Computed values

MACE-MPA-0 (machine-learned potential) run on ZnSnO₃ (zinc tin trioxide) [R32] finished: elastic constant C44 = 46.28 GPa, Poisson's ratio (Hill average) = 0.357, longitudinal speed of sound in a polycrystal = 5.859 km/s, transverse speed of sound in a polycrystal = 2.766 km/s, elastic Debye temperature = 406.5 K